Simulation summary

According to PET-OMAD-S (machine-learned potential), intermetallic HfNbRh6 in P4/mmm has a mixing energy relative to NbRh3 and HfRh3 in the Pm-3m structure of -10.03 meV atom⁻¹.